Calculated properties

r2SCAN meta-GGA run on Bi4GeS7 [P-3m1] finished: electron density-of-states effective mass = 0.40 m_e, density of states effective mass of holes mdh = 0.52 m_e, average hole effective mass (r2SCAN) = 0.48 m_e, closest approach in energy of the next band to the lowest conduction band in the vicinity of the CBM = 0.09 eV, smallest principal value of the conduction-band effective mass tensor = 0.19 m_e, electron effective mass in the heaviest direction = 10.55 m_e